Simulation summary

When orthorhombic InGaNAs (Pmn21) (biaxial ε∥ = -1%, (001) plane) is calculated with DFT-PBEsol, the mean atomic volume is 18.5 Å³ per atom. When tetragonal AgPtIn2 (P4/mmm) is calculated with PET-MAD-S 1.6 (machine-learned potential) (remark: doubtful: it relaxed to a cell whose proportions differ from the given one's by over 8%), the Voigt–Reuss–Hill shear modulus is 11.17 GPa, the E_VRH is 32.28 GPa, the single-crystal elastic constant C11 is 102.9 GPa, the single-crystal elastic constant C12 is 99.80 GPa, the single-crystal elastic constant C13 is 90.59 GPa and the single-crystal elastic constant C33 is 104.8 GPa. When orthorhombic GaMoB4 (Immm) is calculated with DFT-PBEsol, the density of states N(E) averaged over approximately EF ± 0.2 eV is 0.385 states/eV per atom, the Voigt–Reuss–Hill shear modulus is 128.8 GPa, the E_VRH is 326.9 GPa, the isotropically averaged Drude plasma energy is 6.084 eV, the ρ0λ averaged over transport directions is 8.041 10⁻¹⁶ Ω m² and the Poisson's ratio (Voigt–Reuss–Hill average) is 0.269. We ran MACE-MPA-0+D3(BJ) (machine-learned potential) on Cu2InAlSSe3 (P1) and found that its mean atomic volume is 22.0 Å³ per atom. When CuInSnTe3Se (P1) is calculated with PBE0-1/3, the calculated minimum direct band gap is 2.436 eV. When tetragonal AlAsO4 (I-4) (biaxial ε∥ = +1%, (001) plane) is calculated with DFT-r2SCAN, the strain energy is 0.084 meV atom⁻¹ and the average in-plane stress (tensile positive) is 0.331 GPa. We ran DFT-PBEsol on L21 AlCo2Mn (biaxial ε∥ = +1.2%, (111) plane) (remark: without LO-TO splitting) and found that its highest-frequency Γ mode without LO–TO splitting is 360 cm-1. When wurtzite BeO (P63mc) (applied [1-100]–[11-20] shear of +2.25%) is calculated with DFT-PBEsol, the strain energy is 1.691 meV atom⁻¹ and the τ is 3.489 GPa. We ran mBJ on cubic SnSr6O8 (Fm-3m) and found that its mh* (harmonic average over directions) is 1.462 mₑ. We ran DFT-r2SCAN on Ca2GeSiN4 (I-4) and found that its unit-cell edge length a is 5.328 Å, its unit-cell edge length c is 7.066 Å, its crystallographic density Dx is 3.922 g cm⁻³ and its mean NN distance is 1.935 Å. We ran rev-vdW-DF2 on Ga4NP2Sb (Pmm2) and found that its mean atomic volume is 19.9 Å³ per atom. When hexagonal PtMgP (P-6m2) is calculated with DFT-PBEsol, the single-crystal elastic constant C13 is 65.26 GPa, the single-crystal elastic constant C33 is 89.71 GPa, the single-crystal elastic constant C44 is 18.24 GPa, the isotropically averaged Drude plasma energy is 6.322 eV, the in-plane Drude plasma frequency is 6.880 eV and the bare c-axis plasma frequency ωp,c is 5.025 eV. When orthorhombic ordered Ga0.5Al0.5BN2 (Amm2) is calculated with PET-OMAD-S (machine-learned potential), the Debye temperature from elastic wave velocities is 1008 K. When monoclinic In2SSeTe (Cm) is calculated with DD-RSH-CAM, the calculated Eg is 1.48 eV. We ran DFT-r2SCAN on cubic Sc3CaN (Pm-3m) (remark: without LO-TO splitting) and found that its highest-frequency Γ mode without LO–TO splitting is 299 cm-1. We ran DFT-HSE06 on CoCuW2P4 (P-3m1) and found that its density of states N(E) averaged over approximately EF ± 0.2 eV is 0.373 states/eV per atom.